Simulation summary

We ran transition-state theory on r2SCAN+rVV10 on the reaction [C5H13O2Si]* + Hf(MeCp)2Me(OMe) → Me* + [C5H13O2Si]Hf(MeCp)2(OMe)* (Hf(MeCp)2Me(OMe) = methoxo(methyl)bis(methylcyclopentadienyl)hafnium) at a full inhibitor layer of trimethoxy(propyl)silane (bound by Si(nPr)(OMe)3 + H* → SiC5H13O2* + CH4O; 2.5 per nm²) on amorphous HfO2 surface bearing 6.7 OH groups per nm² (surface cell area 1.19 nm², p = 10 Pa) (remark: not checked against measurements; from a constrained structure, not a true saddle; one patch of a glass that a learned potential made; with estimated vibrations) and found that its Arrhenius activation energy at 250 °C, relative to the adsorbed state is 3.26 eV, its log10 A (s⁻¹), reaction from the adsorbed state, 250 °C is 10.8, its lg(k/s⁻¹) for the reaction starting from the adsorbed state, 250 °C is -20.6 and its log10 of the reaction probability at 250 °C is -32.4. When the aqueous equilibrium C6H6O3 ⇌ C6H5O3⁻ + H⁺ (ligand, in any protonation state: maltolate) is calculated with ωB97M-V/SMD//B3LYP-D4 with 12 explicit outer waters (remark: the method's mean absolute error on like measurements is 1.1 log units), the pK_a at 25 °C is 7.9 and the ΔG°_rxn(25 °C) is 44.9 kJ mol⁻¹. We ran r2SCAN-D4//PBE0-D3(BJ) on the gas-phase reaction ZrCl3(OAc) → ZrCl3 + OAc (remark: not checked against measurements) and found that its BDE_298 is 485.9 kJ mol⁻¹. When I atom elimination from SiHBrI2 upon gas-phase electron capture to leave the SiHBrI⁻ anion is calculated with B2GP-PLYP-D3(BJ)//ωB97X-D3(BJ) (remark: not checked against measurements), the thermochemical threshold at 0 K is 0.41 eV. We ran LAK on r2SCAN geometries on a Ga atom (bonded to 5 O; 3.95 Å from the defect) at an O vacancy (charge 0; the missing O was bonded to 1 Ga and 2 Zn; nearest metals Zn at 1.8 Å, Zn at 2.4 Å, Ga at 3.5 Å, Zn at 3.6 Å and Zn at 3.6 Å) in amorphous InGaZnO4 (remark: such values missed their lab check; a learned potential made the glass; it may ionize in a larger cell; includes a lasting rearrangement of the glass; the sign means little, as η is near 1) and found that its nuclear quadrupole coupling constant C_Q of ⁷¹Ga is 14.4 MHz. We ran RPBE//rev-vdW-DF2 on the reaction Rh(cod)(Cp)* → Rh(Cp)* + cod* on Rh(211) (cod: 1,5-cyclooctadiene) (remark: DFT didn't follow the whole path; the reactant is unbound in this method, so this means little) and found that its intrinsic activation energy of the surface step, from the adsorbed reactant is 0.21 eV. We ran optB88-vdW on rev-vdW-DF2 geometries on an ordered monolayer of the amine C8H19N (R-NH2 → RNH2*, R = octyl) on uncoated Cu2O(111) substrate (areal density 4.84 nm⁻², 3-molecule supercell) (remark: not checked against measurements; a non-stoichiometric surface may be more stable; not every molecule is bonded to the surface; includes a rearrangement of the surface) and found that its per-molecule reaction energy ΔEr (from the uncoated surface and gaseous reactant, ΔEr < 0 favorable) is -2.20 eV. We ran r2SCAN+rVV10 on orthorhombic antipolar ZrO2 (space group No. 61, Pbca) containing tin on 6.25% of its cation sites (stress-free, Zr30Sn2O64 SQS supercell, one configuration) and found that its mean atomic charge of Sn from Bader analysis is 2.60 e, its mean atomic charge of Zr from Bader analysis is 2.69 e and its mean atomic charge of O from Bader analysis is -1.34 e. When the initial uptake of tricarbonyl(trimethylenemethane)ruthenium with no inhibitor on bare Ru(0001) versus amorphous SiO2 with 4.1 Si-CH3 per nm² (precursor supplied at 10 Pa) is calculated with transition-state theory on optB88-vdW//r2SCAN+rVV10 (no better than guessing on published processes) (remark: r2SCAN+rVV10 missed its lab check on sticking probabilities; first steps on ideal surfaces, not a film's selectivity; one patch of a glass that a learned potential made; the slab may have a lower form; this approach missed its lab check on selectivity; uptake on Ru(0001) may be too high; uptake on methylated SiO2 may be too low), the log10 of the uptake rate on Ru(0001) over that on methylated SiO2 (150 °C) is 15.5, the log10 of the uptake rate on Ru(0001) over that on methylated SiO2 (250 °C) is 12.9 and the log10 of the uptake rate on Ru(0001) over that on methylated SiO2 (350 °C) is 11.2. When an O atom (bonded to 3 Ga; 2.88 Å from the defect) at interstitial H (charge -1; as H on metal; nearest metals Ga at 1.6 Å, Ga at 2.6 Å, Ga at 3.1 Å, Ga at 3.2 Å and Ga at 3.3 Å) in amorphous In-Ga oxide (In:Ga = 1:5) is calculated with HSE06 on r2SCAN geometries (remark: such values missed their lab check; a learned potential made the glass; usually not the lowest form at this charge), the C_Q (e²qQ/h) of ¹⁷O is 5.96 MHz. When the reaction SiFI3* → SiI3* + F* on Si-terminated TaSi2(10-12) is calculated with RPBE//rev-vdW-DF2 (remark: the path may rise further; only an estimate, as no saddle converged; further bonds break past the saddle), the Ea,app (from the gas-phase reactant) is 0.76 eV. When gaseous SiCl3(OPh) (name: trichloro(phenoxy)silane) is calculated with B2GP-PLYP-D3(BJ)//ωB97X-D3(BJ) (remark: not checked against measurements), the VIE is 9.15 eV, the adiabatic ionization potential is 8.61 eV, the EA_ad is 0.48 eV and the vertical electron detachment energy of the anion is 2.67 eV. We ran PBE0-D3(BJ)//ωB97X-D3(BJ) on Br atom elimination from GeFBr upon gas-phase electron capture to leave the GeF⁻ anion (remark: not checked against measurements) and found that its thermochemical threshold at 0 K is 2.59 eV. We ran rev-vdW-DF2 on substitutional C at a top-layer Si site of the Si-terminated PtSi(011) surface (unit cell with b < a < c) (remark: metastable, as the impurity lies lower away from the site) and found that its vertical offset of C above the highest atoms of the clean substrate is -0.33 Å, its C displacement from the ideal lattice site is 0.58 Å, its C–Pt NN distance is 2.03 Å, its C Bader charge is -0.35 e and its largest atomic displacement in the host lattice is 0.25 Å. We ran HSE06 on r2SCAN geometries on an O atom (bonded to 2 In and 1 Zn; to 1 In, 1 Ga and 1 Zn without the defect; 2.52 Å from the defect) at an O vacancy holding one H (charge -1; as H on metal; the missing O was bonded to 1 In, 1 Ga and 1 Zn; nearest metals Zn at 1.8 Å, In at 1.8 Å, In at 2.8 Å, In at 2.9 Å and Ga at 3.1 Å) in amorphous In-Ga-Zn-O (In:Ga:Zn = 4:2:3) (remark: such values missed their lab check; a learned potential made the glass; metals trap two of the electrons, and in HSE06 such forms are almost never as stable as charge +1) and found that its C_Q (e²qQ/h) of ¹⁷O is 1.79 MHz. We ran B2GP-PLYP-D3(BJ)//ωB97X-D3(BJ) on the gas-phase dissociative ionization e⁻ + SnCl(NH2)2 → Sn(NH2)2 + Cl⁺ + 2 e⁻ (remark: not checked against measurements) and found that its thermochemical threshold at 0 K is 14.87 eV.